DFT results

According to r2SCAN meta-GGA, TiZnO3 (Ima2) has a density ρ of 4.85 g/cc, an energy above the convex hull of competing phases of 38 meV atom⁻¹ and a cohesion energy of 5.56 eV atom⁻¹. In the lab, TiZnO3 (R-3) shows a density of 5.12 g/cm³ (298 K).
According to r2SCAN meta-GGA, the (100) surface of ZnBe2O3 (Imm2) has a VBM depth below vacuum of 6.73 eV.
At the r²SCANh level, TaTiNdO6 (Pc) (remark: 4f moments left out) shows a magnetic moment of 0.00 μB per atom.
According to r²SCAN+U, AlIn2Cu3O6 (P63/mcm) has a calculated band gap E_g of 1.33 eV.
According to r²SCAN+rVV10, SnIn3ZnN5 (P21) has a magnetic moment of 0.00 μB per atom.
According to DD-r²SCANH with spin-orbit coupling, GaO (Imm2) has a DD-r²SCANH direct–fundamental gap difference E_g,dir − E_g of 0.00 eV.
At the r²SCAN+D4 level, LiP (P3221) shows a formation enthalpy of -0.47 eV atom⁻¹.
At the r2SCAN meta-GGA level, ζ-V4C3 shows an average volume per atom of 9.7 Å3/atom.
At the r2SCAN meta-GGA level, Al2ZnSiAs4 (I-42m) shows a shear modulus μ of 46 GPa and a Young's modulus (Y) of 116 GPa.
According to r²SCAN+U, WRuO4 (P21212) has a density ρ of 9.20 g/cc and an energy above the convex hull of competing phases of 36 meV atom⁻¹.
According to r²SCAN+rVV10, Na2H2O2P2F12 (P-1) has a magnetic moment of 0.00 μB per atom.
At the r2SCAN meta-GGA level, Y4Rh3 (R-3m) shows a calculated band gap E_g of 0.00 eV.
According to r2SCAN meta-GGA, Ru4TaZr2Er (201) (P4/mmm) has a workfunction of 3.43 eV.
According to HSE06 hybrid DFT, HfSrO3 (Pnma) (remark: with a line 99% as strong at 421 cm⁻¹) has a HSE06 Raman shift of the most intense line of 142 cm⁻¹.
At the r2SCAN meta-GGA level, MoVSr2O6 (P4/mmm) shows a bulk elastic modulus of 190 GPa.
According to Boltzmann equation in the hybrid HSE06, with Mg's mass set to 11.5, Be2MgN2 (P-3m1) (temperature: 300, grain: 20, mass of: Mg, mass: 11.5) has a κ_l,avg (grain size 20 nm, T = 300 K, BTE/HSE06, mass of one species changed) of 22.53 W/(m·K).
At the the Bethe-Salpeter equation (on r²SCAN's bands) level, (BF3)(CF4)2(SeF4) (P1) (gap: G0W0) shows a BSE binding energy of the lowest singlet exciton of 4.101 eV, an E(first bright exciton) − E(S_1) of 0.000 meV, an energy of the first non-dark singlet exciton relative to the lowest singlet of 0.000 meV, a total oscillator strength of the lowest bright exciton of 0.19 per nm³, a polarization-maximized oscillator strength of the lowest bright excitonic transition of 0.6 per nm³ and a singlet–triplet exchange splitting of the lowest exciton of 1300.6 meV.
At the r²SCAN+rVV10 level, Rb2Mg3Te4 (Ibam) shows a formation enthalpy of -1.18 eV atom⁻¹.
At the r2SCAN meta-GGA level, W2HfO8 (C2/c) shows a magnetic moment of 0.00 μB per atom.
At the r²SCAN+rVV10 level, ordered AgMg2.5Cd1.5I9 (C2) shows a density ρ of 5.05 g/cc, an energy above the convex hull of competing phases of 14 meV atom⁻¹ and a cohesion energy of 2.53 eV atom⁻¹.
At the r2SCAN meta-GGA level, WOs2Al3Ge2 (P4/mmm) shows a formation enthalpy of -0.30 eV atom⁻¹.
At the HSE06 hybrid DFT level, tetragonal Al2S3 (temperature: 300) shows a c-axis lattice thermal conductivity at 300 K from the Boltzmann transport equation with HSE06 of 6.11 W/(m·K).
According to r²SCAN+rVV10, SnZnAg2S4 (Pm) has a magnetic moment of 0.00 μB per atom.
According to r²SCAN+rVV10, from the Fermi surface, Bi5Y6Te7 (Pmm2) has an average plasma frequency of 3.62 eV.